Computed values

formula	system	method	remark	interaction energy (0.8 Å apart) [eV]	interaction energy (0.9 Å apart) [eV]	interaction energy (1 Å apart) [eV]	interaction energy (1.1 Å apart) [eV]	interaction energy (1.2 Å apart) [eV]	interaction energy (1.3 Å apart) [eV]
an isolated pair of neutral Kr and Hg atoms	lowest electronic state found, relative to the separate atoms	scalar-relativistic PBE0	not checked against measurements	649.4	401.3	252.0	161.9	106.4	71.28